Task: estimate the DFT-PBEsol result for ScInW2N6 (Pm) (-2% biaxial strain in the (100) plane).
Answer: min. optical phonon freq. at Γ (imag. as negative) 50.83 cm⁻¹

Task: estimate the PET-OMat-S (machine-learned potential) result for Al5InN4P2 (R3, rhombohedral).
Answer: min. optical phonon freq. at Γ (imag. as negative) 119.4 cm⁻¹

Q: What does MACE-MPA-0 (machine-learned potential) give for CPbSi6 (P-42m, tetragonal) (remark: doubtful: it relaxed to a cell whose proportions differ from the given one's by over 8%)?
A: The min. optical phonon freq. at Γ (imag. as negative) is 61.00 cm⁻¹.

Q: What does DFT-r2SCAN give for CrNiO3 (R-3)?
A: The min. optical phonon freq. at Γ (imag. as negative) is 177.2 cm⁻¹.

Q: What does DFT-HSE06 give for FeRh2Zr3 (P4/mmm, tetragonal) (remark: doubtful)?
A: The min. optical phonon freq. at Γ (imag. as negative) is 42.29 cm⁻¹.

Q: What does DFT-r2SCAN give for BeCa3N2O (P4/mmm, tetragonal)?
A: The min. optical phonon freq. at Γ (imag. as negative) is 128.2 cm⁻¹.

Q: What does DFT-PBEsol give for Cd3MgS3Te (P3m1, trigonal)?
A: The min. optical phonon freq. at Γ (imag. as negative) is 23.29 cm⁻¹.

Q: What does r2SCAN+D3(BJ) give for Cl3LiZn (Cmc21, orthorhombic)?
A: The min. optical phonon freq. at Γ (imag. as negative) is 40.12 cm⁻¹.